r2SCAN predicts that monoclinic BaThCuZnSi2 (space group P2_1/m, no. 11) has a V/N of 23 A^3/atom.
r2SCAN gives Ra2GeO4 (space group C2/m) a V/N of 18 A^3/atom.
PBEsol gives orthorhombic YTi5Pt5AuGe6 (space group Pmm2, no. 25) a V/N of 18 A^3/atom.
r2SCAN+rVV10 predicts that MgBeSe2 (space group I-42d) has a V/N of 21 A^3/atom.